Calculated properties

At the r²SCAN level, a beryllium substitutional on silicon (BeSi) in β-silicon nitride [P6₃/m] (remark: the spin is unsure) shows an unpaired-electron count n_unp at a net charge of 0 of 2, an unpaired-electron count n_unp at a net charge of -1 of 1, an unpaired-electron count n_unp at a net charge of -2 of 0.0, an on-site magnetic moment of Be in the 0 charge state, integrated over the PAW sphere of -0.02 μB and an on-site magnetic moment of Be in the -1 charge state, integrated over the PAW sphere of -0.01 μB.

According to r2SCAN-D4/SMD//B3LYP-D4 with 12 explicit outer waters, the reaction of [Ru(C₂H₃N₃)(H₂O)₅]³⁺ with C₂H₃N₃ in water to yield [Ru(C₂H₃N₃)₂(H₂O)₄]³⁺ and H₂O (ligand, in any protonation state: 1,2,4-triazole) (remark: the same calculation in ωB97M-V/SMD missed its lab check; the method's mean absolute error on like measurements is 1.9 log units) has a log10 K_assoc at T = 25 °C of 6.5.

According to LDA, TiO₂ (rutile) ((101) thin film, in-plane strain 25% of that for lattice matching to RuO₂, film space group P21/c) (remark: not checked against measurements) has a deformation energy vs. the unstressed lattice of 0.9 meV per formula unit, a mean of the two in-plane principal stresses (tension taken as positive) of -1.4 GPa, an in-plane strain imposed via the basal lattice parameter (positive = tensile) of -0.67 % and an in-plane misfit strain from the c lattice constant (tensile positive) of 1.35 %.

At the rev-vdW-DF2//r2SCAN+rVV10 level, tricarbonyl(trimethylenemethane)ruthenium adsorbed on a full inhibitor layer of butylamine (bound by BuNH2 → C4H10N* + ½ H2; 5.6 per nm²) on TiN(100) (clean surface) (simulation cell cross-section 1.78 nm²) (remark: not checked against measurements; its electronic state is in doubt) shows a molecular adsorption energy, E(surface + molecule) − E(surface) − E(molecule) of -0.24 eV.

At the harmonic transition-state theory on RPBE//rev-vdW-DF2 level, the dissociation of adsorbed CH₃N into adsorbed CH₂N and H on Mo/N-terminated β-Mo₂N(001) shows a log10 of the rate constant of the forward reaction in s⁻¹ at 200 °C of 6.7, a log10 of the rate constant of the forward reaction in s⁻¹ at 300 °C of 7.6, a log10 of the rate constant of the forward reaction in s⁻¹ at 400 °C of 8.2 and a base-10 logarithm of the per-site reverse rate constant in s⁻¹ at 300 °C and unit coverages of 7.2.

According to PBEsol (partly with r2SCAN force constants) + T-matrix and Boltzmann transport, a germanium substitutional on gallium (GeGa) in GaN (gallium nitride) (q = +1, defect density 1×10²⁰ cm⁻³, without phonon-carrier scattering) (remark: the same calculation in r2SCAN missed its lab check on dopants that give free carriers; the defect's scattering is probably a little low) has a defect contribution to the mean phonon scattering rate at 1 THz of 0.0033 ns⁻¹, a defect contribution to the mean phonon scattering rate at 1.5 THz of 0.018 ns⁻¹, a defect contribution to the mean phonon scattering rate at 2 THz of 0.059 ns⁻¹, a defect contribution to the mean phonon scattering rate at 3 THz of 0.37 ns⁻¹, a defect contribution to the mean phonon scattering rate at 4 THz of 1.9 ns⁻¹ and a defect contribution to the mean phonon scattering rate at 6 THz of 8.0 ns⁻¹.

According to vdW-DF2, Al(tBu)3 adsorbed on bare Cu(111) (intact molecule, surface coverage 0.67 nm^-2) (remark: the same calculation in r2SCAN+rVV10 missed its lab check) has an adsorbate binding energy Eb (more negative = stronger binding) of -0.73 eV.

At the r2SCAN+rVV10 level, RuCp2 adsorbed on bare α-MoO3(010) (intact molecule, surface coverage 0.77 nm^-2) (remark: the gap nearly closes, so it's sensitive to the cell and method) shows a net Bader charge of the adsorbate of 0.48 e, an adsorption-induced vacuum level shift of -1.60 eV and an adsorbate spin magnetic moment from Hirshfeld partitioning (absolute value) of 0.42 μB.